When Ag₃SO₄F [No. 215] is calculated with DFT (r2SCAN), the lowest Γ-point phonon frequency excluding acoustic modes (imaginary reported as negative) is 28.57 cm-1.